* C (Fd-3m), Ni on C's site, charge -2, spin 1, about C3v symmetry, nucleus: Ni with 4 C at 1.77 to 1.78 Å, part of the defect and with the most spin: r²SCAN on HSE06 geometries (remark: not checked against measurements) NQCC of ⁶¹Ni -74.6 MHz